At the PBEsol on HSE06 geometries level, B on C's site next to Be on Si's site in 4H-SiC (space group P63mc) (4H polytype, charge -2, spin 1/2, on the hexagonal site of Si and the quasi-cubic site of C, about Cs symmetry, nucleus: C with 3 Si at 1.84 to 1.85 Å and 1 Be at 1.85 Å, 3.11 Å from the atom with the most spin, mean of 2 alike) shows an A_iso(¹³C) of 10.6 MHz, an anisotropic ¹³C HFC A_aniso (A∥ = A_iso + 2A_aniso) of 4.38 MHz and a ∫(ρ↑ − ρ↓) dV over the atom's Voronoi cell of 0.041 electrons.